Computed values

Task: estimate the r2SCAN+rVV10 result for the reaction Zn-O + H2O → Zn-OH + H-O of one molecule with one Zn-O bond in ZnSnO₃ in non-crystalline form (at one 1.98 Å bond picked for a low product, with the attacked Zn bonded to 5 O, and the leaving O to 2 Zn and 2 Sn at angles of 94°, 102° and 108° to the bond, with the molecule beside it, before it reacts) (remark: a learned potential made the glass).
Answer: Bader charge on Zn at the site of attack 1.31 e, Bader effective charge of the departing O atom -1.26 e, net atomic charge of the molecule's O from Bader analysis -1.34 e and transferred-H Bader charge 0.67 e

Task: estimate the r2SCAN on r2SCAN+rVV10 geometries result for an Al atom (bonded to C, and to 3 Mo of the surface) of intact adsorbed AlHMe2 on bare (110)-oriented molybdenum surface (surface concentration Γ = 0.89 nm⁻²) (remark: partly dissociated, with a bond stretched by over 18%; at best metastable, as a reacted form is lower).
Answer: ground-state Bader charge of Al 1.69 e, Al Bader charge (core-hole state, incl. hole charge) 0.93 e and adsorbate Bader electron gain in the core-hole state (overstates charge transfer) 1.51

Task: estimate the binary-encounter-Bethe (BEB) theory on G0W0 levels//ωB97X-D3(BJ) result for gaseous GaHMe2 (name: hydridodimethylgallium) (remark: not checked against measurements).
Answer: electron-impact ionization rate constant (Maxwellian EEDF, Te = 2 eV) 2.4e-16 m³/s, electron-impact ionization rate constant (Maxwellian EEDF, Te = 3 eV) 2e-15 m³/s, electron-impact ionization rate constant (Maxwellian EEDF, Te = 5 eV) 1.4e-14 m³/s and electron-impact ionization rate constant (Maxwellian EEDF, Te = 10 eV) 7.2e-14 m³/s

Task: estimate the HSE06-D3(BJ)//r2SCAN+rVV10 result for the etch step (*O)2SiF2 + HF(g) + NH3(g) → (*O)SiF3 + *OH + NH3(g) (HF breaking the Si-O back bond, with NH3 as the proton's relay) on F-terminated α-quartz SiO₂(0001) (9.7 F/nm²) (1.44 nm² supercell) (remark: not checked against measurements; a better way to the gas may need less).
Answer: energy required to desorb the volatile reaction product 0.68 eV

Q: What does HSE06 give for Ru on the Ga site in ordered Ga₀.₂₅Al₀.₇₅P (space group P-43m) (chemically ordered alloy)?
A: The ZPL energy for electron capture by the +1 charge state is 1.29 eV, the lattice reorganization energy λ (e⁻ capture, initial q = +1) is 0.22 eV, the mean phonon energy Eph for capture of an electron by the +1 charge state is 38 meV, the lower limit on the Huang–Rhys factor for electron capture by a center of charge +1 is 5.7, the classical energy barrier to non-radiative electron capture by the defect in charge state +1 is 1.33 eV and the luminescence peak if a centre of charge +1 captures an electron radiatively is 1.08 eV.

Task: estimate the HSE06 result for Hf on the Al site neighboring Si on the Al site in θ-aluminum oxide (space group C2/m) (defect charge +1, electron spin 1/2, sites Al (CN 4, ⟨Al–O⟩ = 1.77 Å) and Al (CN 6, ⟨Al–O⟩ = 1.93 Å), point symmetry close to Cs) (remark: this charge is never the stable one).
Answer: N↑ − N↓ summed over all Al atoms 0.21 electrons, N↑ − N↓ summed over all Hf atoms 0.43 electrons, N↑ − N↓ summed over all O atoms 0.36 electrons and N↑ − N↓ summed over all Si atoms 0.00 electrons

Task: estimate the HSE06 ΔSCF on r2SCAN+rVV10 geometries result for an N atom (in C6H18N3Zr; bonded to 2 C and Zr; accepting an H bond from O; one of 3 alike) of the adsorbed product of the step O-H* + Zr(NMe2)4 → O-Zr(NMe2)3* + HNMe2 on hydroxylated hexagonal La2O3(0001), with 10.0 OH per nm² (coverage 0.83 per nm²) (remark: its lab check passed, but had no case like this; one of several forms of this termination; the surface is metastable, as it has a lower form; the product may have lower forms; a little less sure, as it converged slowly).
Answer: EB(N 1s) (adsorbate-free surface E_vac = 0, calibrated to one experimental line) 400.97 eV

Q: What does HSE06 + transition-state theory with r2SCAN prefactors give for interstitial H in a non-crystalline In-Al-Zn mixed oxide (In:Al:Zn = 3:1:2 by moles of metal) (structure 2, 154 atoms per cell) (remark: a learned potential made the glass; the activation energy is too high, to judge by measurements on In-Ga-Zn oxides)?
A: The log₁₀ Dq (cm² s⁻¹), q = +1, at 100 °C is -19.0, the log₁₀ Dq (cm² s⁻¹), q = +1, at 200 °C is -15.2, the log₁₀ Dq (cm² s⁻¹), q = +1, at 300 °C is -12.8 and the log₁₀ Dq (cm² s⁻¹), q = +1, at 400 °C is -11.1.

Q: What does HSE06 on r2SCAN geometries give for an O atom (bonded to 3 Ga; 2.84 Å from the defect) at interstitial H (charge +1; as a hydroxyl; nearest metals Ga at 2.3 Å, Ga at 2.4 Å, Ga at 2.5 Å, Ga at 2.6 Å and Ga at 3.4 Å) in amorphous ternary oxide containing gallium and zinc in a mole ratio of 5 to 1 (remark: such values missed their lab check; a learned potential made the glass; includes a lasting rearrangement of the glass)?
A: The ¹⁷O quadrupole coupling constant (C_Q) is 6.11 MHz.

Q: What does harmonic transition-state theory on optB88-vdW//rev-vdW-DF2 give for CH₃CH₂I* → CH₃CHI* + H* on Ru(0001) with 1.9 chd per nm² (1.59 nm² cell, chd: 1,3-cyclohexadiene) (remark: the same calculation in rev-vdW-DF2 missed its lab check on clean surfaces' barriers; only an estimate, as no saddle converged; further bonds break past the saddle)?
A: The lg(k_fwd/s⁻¹) at 200 °C is -1.9, the lg(k_fwd/s⁻¹) at 300 °C is 0.7 and the lg(k_fwd/s⁻¹) at 400 °C is 2.6.

Q: What does HISS give for Cu on the B site in c-boron arsenide (total spin moment of 1 μB in the -1 charge state and 0 μB in the -2 charge state)?
A: The mass-weighted displacement ΔQ between charge states -1 and -2 is 1.33 amu^½ Å and the max. atomic displacement, -1/-2 is 0.07 Å.

Q: What does r2SCAN-D4/SMD//B3LYP-D4 with no outer waters give for the aqueous conversion of [Cd(C2H7NO)(OH)(H2O)4]⁺ (octahedral, singlet, ligand bound by 1 amine N, protonated at alcohol O) to [Cd(C2H7NO)(OH)(H2O)]⁺ (tetrahedral, singlet, ligand bound by 1 alcohol OH and 1 amine N, protonated at coordinated alcohol O) (balanced by liquid water; ligand, in any protonation state: ethanolamine) (remark: not checked against measurements)?
A: The standard-state Gibbs free energy change (25 °C) is 3.3 kJ/mol.

Task: estimate the ωB97M-V/SMD//B3LYP-D4 result for the intermediate in the aqueous cleavage of the Si-C bond of Si(OH)3-CH3 (a cluster model of a low-k organosilicate) by F⁻ (no further explicit waters, etchant at 1 mol/L, associative path; at this point: adduct).
Answer: Si-C Wiberg bond order (bond to the leaving group) 0.74, q_IAO(central Si) 1.82 e, intrinsic atomic orbital (IAO) charge of the departing carbon -0.94 e and Wiberg bond order of the new Si–F bond 0.41

Q: What does r2SCAN give for C on O's site next to Sr on Hf's site in HfO2 (space group Pca21) (charge -2, at a 4-fold site of O, C1 symmetry, atom: the defect's C, with 1 O, 3 Hf and 1 Sr as neighbours)?
A: The ωE (stiffest axis, all other atoms clamped) is 861 cm-1, the single-atom vibrational frequency along the axis of intermediate stiffness with all other atoms frozen is 571 cm-1 and the single-atom vibrational frequency in the softest direction with all other atoms frozen is 515 cm-1.

Task: estimate the DLPNO-CCSD(T)/CBS//B3LYP-D4 plus ωB97M-V/SMD solvation result for the aqueous cleavage of the Si-H bond of Si(SiH3)2(OH)-H (a cluster model of silicon) by F⁻ with NH4⁺ (3 further explicit waters, etchant at 1 mol/L, its parts already together, associative path) (remark: this method missed its lab check).
Answer: complexation free energy at 25 °C (reactant complex minus separated reactants) 21.8 kJ/mol, activation free energy from the separated reactants to the first transition state (Si–F bond formation) at 25 °C 44.9 kJ/mol, free energy ΔG of the reaction intermediate referenced to infinitely separated reactants (adduct, 25 °C) 40.5 kJ/mol, free energy of the Si–H cleavage/H-transfer transition state TS2 at 25 °C relative to the reactants at infinite separation 79.0 kJ/mol and free energy of the product complex with respect to the isolated reactants at 25 °C -49.8 kJ/mol

Q: What does r2SCAN give for an O atom (bonded to 2 Ga and 2 Zn; 2.98 Å from the defect) at an O vacancy (charge +2; the missing O was bonded to 2 Ga and 1 Zn; nearest metals Zn at 2.0 Å, Ga at 2.4 Å, Ga at 3.0 Å, Zn at 3.5 Å and In at 3.6 Å) in a-InGaZnO (In:Ga:Zn = 1:4:1) (remark: not checked against measurements; a learned potential made the glass; without the cell's charged background, about 0.2 eV higher per unit of positive charge; with the core hole its sign may differ)?
A: The initial-state O 1s core-level binding energy shift relative to the O average in the defect-free film is 0.33 eV and the defect-induced initial-state shift in the O 1s binding energy of the same atom is 0.26 eV.

Task: estimate the HSE06 on r2SCAN geometries result for an H atom (neighbours Zn at 1.66 Å (which has 3 O), Zn at 1.77 Å (4 O); nearest O at 2.76 and 2.82 Å) at an O vacancy holding one H (charge -1; as H on metal; the missing O was bonded to 2 In and 2 Zn; nearest metals Zn at 1.7 Å, Zn at 2.0 Å, In at 2.3 Å, In at 2.4 Å and Ga at 3.5 Å) in a-InGaZnO (In:Ga:Zn = 5:1:3) (remark: such values missed their lab check, which had only other elements; a learned potential made the glass; it may ionize in a larger cell; metals trap two of the electrons, and in HSE06 such forms are almost never as stable as charge +1).
Answer: electric quadrupole coupling constant C_Q of the ²H nucleus 0.062 MHz and η (EFG) 0.35

Task: estimate the RPBE at r2SCAN's lattice result for Si on the Hf site neighboring Sr on the Hf site in ordered Hf₀.₅Zr₀.₅O₂ (space group Pc) (polar orthorhombic polymorph, Hf/Zr ordered in alternate (001) layers, net charge -2, local symmetry C1).
Answer: interatomic distance d_Si–O from the defect Si, averaged over 4 adjacent O atoms 1.691 Å

Task: estimate the ωB97X-D3(BJ) result for the activated complex in the gas-phase protolytic reaction between SiH₂I₂ and CH₃CH₂OH that yields SiHI₂OCH₂CH₃ and H₂ (reaction path with spin multiplicity 1).
Answer: forming H–H bond length 1.13 Å and Mayer bond order of the forming H-H bond 0.36

Q: What does r2SCAN+rVV10 give for hexafluorobutadiene adsorbed on bare Ta(110) (coverage 0.81 per nm², intact) (remark: at best metastable, as a reacted form is lower in r2SCAN+rVV10)?
A: The distortion energy of the surface on adsorption is 0.03 eV, the ΔE_def of the adsorbate is 0.04 eV, the interaction energy (E_int) of the distorted fragments, adsorbate and surface is -0.62 eV and the change in nonlocal dispersion energy on adsorption is -0.40 eV.

Task: estimate the binary-encounter-Bethe (BEB) theory on G0W0 levels//ωB97X-D3(BJ) result for gaseous YH(OiPr)2 (name: hydridodiisopropoxoyttrium) (remark: not checked against measurements).
Answer: maximum total electron ionization cross section σ_max 26.6 Å² and electron impact energy at maximum σ_ion 75 eV

Task: estimate the r2SCAN+rVV10 on rev-vdW-DF2 geometries result for an ordered monolayer of the carboxylic acid C12H22O2 (R-COOH → RCOO* + ½ H2, R = undec-10-enyl) on bare Ir(111) (remark: this kind of calculation missed its lab check).
Answer: packing density with the lowest energy per molecule among 3.93, 4.49 and 5.24 4.49 molecules/nm²

Task: estimate the r2SCAN result for vacancy-mediated Li diffusion in TaN (tantalum nitride) (space group P-62m) (substitutional on the Ta site, paired with a Ta vacancy, chemical potentials limited by the elemental phases or spontaneous vacancy formation, competing compounds neglected) (remark: this method missed its lab check; may not be converged with the cell's size; a structure wasn't relaxed in its final electronic state; diffusion in real samples may be far faster).
Answer: activation energy of diffusion with equilibrium vacancies, Ta-rich 7.42 eV and activation energy of diffusion with equilibrium vacancies, N-rich 4.72 eV

Q: What does r2SCAN give for P substituting for Al at the coincidence interface of RuAl(110) with Ti(0001) (one solute atom per 1.26 nm², matched at 10:18 surface cells, rotated by 5.3°, Ti strained by -2.2% and -4.2%) (remark: this method missed its lab check; an idealized interface, with no sites tried inside the Ti; the conductor would break within itself first)?
A: The Rice-Wang change in cleavage work per impurity atom (negative when embrittling), impurity left on the RuAl side of the cleaved interface is -0.49 eV and the change in interfacial work of separation ΔW_sep per area, solute on the RuAl side after fracture is -0.06 J/m2.